Simulation summary

compound & system & method & remark & integrated IR absorption intensity per cell, polarised along the surface normal [km/mol] \\
\hline
α-cristobalite SiO$_2$(101) slab bearing 4.9 single silanols (≡Si-OH) per square nanometer of surface & band of the O-H stretch of hydrogen-bonded OH bonded to Si (the lower in wavenumber of 2 such; one mode per cell) at the reacting site after the step O-MoCl4* + H2O → O-MoCl3(OH)* + HCl (earlier: MoCl5 binds at O-H and loses Cl as HCl), slab model with a cell area of 1.6 nm² & PBEsol & not checked against measurements; the product may have lower forms & 120 \\